Calculated properties

DFT (PBEsol) gives the band of the umbrella of CH3 bonded to Si (2 modes per cell) at the reacting site after the step O-H* + SiMe3(NEt2) → O-SiMe2(NEt2)* + CH4 on (101)-oriented alpha-cristobalite SiO₂ with 4.9 Q3 Si-OH surface sites per nm² (cell area 1.6 nm²) (remark: not checked against measurements; the product may have lower forms) an IIR per cell (E ⊥ surface) of 21 km/mol.

DFT (PBEsol) predicts that the band of the antisymmetric Al-C stretch of CH3 bonded to Al (one mode per cell) at the reacting site after the step O-SiMe3* + AlMe3 → O-AlMe2* + SiMe4 (earlier: SiMe3(NMe2) binds at O-H and loses NMe2 as HNMe2) on hydroxylated (0001) surface of α-Al₂O₃ at a bridging OH coverage of 15.3 nm⁻² (cell area 1.4 nm²) (remark: not checked against measurements; the product may have lower forms; less sure, as it couples to atoms that were held) has an IIR per cell (E ⊥ surface) of 1.5 km/mol.

DFT (PBEsol) predicts that the band of the antisymmetric Si-N stretch of N bonded to Hf and two Si (one mode per cell) at the reacting site after the step N-HfCl2(NH2)* + NH3 → N-HfCl(NH2)2* + HCl (earlier: HfCl4 binds at N-H and loses Cl as HCl, then NH3 replaces the grafted group's Cl with NH2, releasing HCl) on β-Si₃N₄(0001) with surface densities of 6.0 nm⁻² for NH₂ and 6.0 nm⁻² for NH (cell area 1.5 nm²) (remark: not checked against measurements; the product may have lower forms) has an IIR per cell (E ⊥ surface) of 50 km/mol.

DFT (PBEsol) gives the band of the C-H stretch of CH3 bonded to N (the lower in wavenumber of 2 such; 2 modes per cell) at the reacting site after the step SiMe3(NMe2) → SiMe3* + NMe2* on pristine W(110) slab (cell area 1.1 nm²) (remark: not checked against measurements; the product may have lower forms) an IIR per cell (E ⊥ surface) of 6.1 km/mol.

r²SCAN+rVV10 gives the band of the rock of CH3 bonded to C (mixed with the twist of CH2 bonded to C and Zn; the higher in wavenumber of 2 such; one mode per cell) at the reacting site after the step O-H* + ZnEt2 → O-ZnEt* + C2H6 on amorphous InGaZnO4 with 6.9 OH per nm² (1.2 nm² cell) (remark: not checked against measurements; one small patch, and a learned potential made the glass; noisy force constants; the product may have lower forms) an IIR per cell (E ⊥ surface) of 0.0 km/mol.

r²SCAN+rVV10 predicts that the band of the Al-O stretch of O bonded to Al and two Hf (mixed with the skeletal bend at Hf bonded to six O; one mode per cell) at the reacting site after the step O-H* + AlEt3 → O-AlEt2* + C2H6 on hydroxyl-terminated monoclinic HfO₂(1̄11) with 2.3 terminal and 2.3 bridged OH per nm² (cell area 1.3 nm²) (remark: not checked against measurements; the product may have lower forms) has an IIR per cell (E ⊥ surface) of 100 km/mol.

rev-vdW-DF2 predicts that the band of the antisymmetric deformation of CH3 bonded to N (mixed with the umbrella of CH3 bonded to N; the lower in wavenumber of 2 such; 3 modes per cell) at the reacting site after the step Si-H* + Hf(NEtMe)4 → Si-Hf(NEtMe)3* + HNEtMe on H–Si(111) (one Si–H bond per surface Si) (cell area 1.2 nm²) (remark: not checked against measurements; the product may have lower forms) has an IIR per cell (E ⊥ surface) of 4.8 km/mol.

DFT (PBEsol) predicts that the band of the bend of CH bonded to two C and two Mo (mixed with the C-C stretch of CH bonded to two C and two Mo; the 6th highest in wavenumber of 7 such; 4 modes per cell) at the reacting site before the step C5H5* + H* → CpH (earlier: CpH dissociates at a bond to H) on pristine Mo(110) slab (cell area 1.1 nm²) (remark: not checked against measurements) has an IIR per cell (E ⊥ surface) of 1.1 km/mol.

rev-vdW-DF2 gives the band of the up-and-down vibration of H bonded to three Ir (one mode per cell) at the reacting site before the step OMe* + H* → MeOH (earlier: MeOH dissociates at a bond to H) on pristine Ir(111) slab (cell area 1.0 nm²) (remark: not checked against measurements) an IIR per cell (E ⊥ surface) of 0.2 km/mol.

r²SCAN+rVV10 predicts that the band of the antisymmetric deformation of CH3 bonded to Al (mixed with the antisymmetric deformation of CH3 bonded to Si; 2 modes per cell) at the reacting site after the step SiMe3* → SiMe2* + Me* (earlier: SiMe3(NMe2) dissociates at its bond to NMe2) on pristine Al(111) slab (cell area 1.1 nm²) (remark: not checked against measurements; the product may have lower forms) has an IIR per cell (E ⊥ surface) of 0.1 km/mol.

r²SCAN+rVV10 predicts that the band of the O-H stretch of OH bonded to Ge (2 modes per cell) at the reacting site before the step O-H* + Hf(NMe2)4 → O-Hf(NMe2)3* + HNMe2 on fully passivated Ge(100)-2×1 with one OH on each dimer atom along one side of the row and one H on each along the other (cell area 1.3 nm²) (remark: not checked against measurements) has an IIR per cell (E ⊥ surface) of 33 km/mol.